DFT results

When the Cd(Mg) defect in tetragonal SrMgAu5 (I-4m2) (1-in-4 replacement) is calculated with DFT-r2SCAN, the mean density of states in a window of roughly ±0.4 eV centred on EF is 0.315 states/eV per atom. We ran DFT-PBEsol on the H(i)[0] defect in tetragonal SrGa6 (P4/mmm) (28-atom cell, Sr-rich growth conditions) and found that its ΔEf is 1.30 eV.